Computed values

A substitutional Hf impurity at the Al site (Hf_Al) in tetragonal AlPt3 (No. 127) (1 in 8) was studied in PBEsol, where its ΔE_sub equals -1.41 eV.

Within optB88-vdW, a substitutional Au impurity at the Ge site (Au_Ge) (6-fold site) in Ge3N4 (No. 141) (1 in 12) (remark: doubtful: it includes the strain energy of another functional's geometry) is found to have a ΔE_sub of 4.05 eV.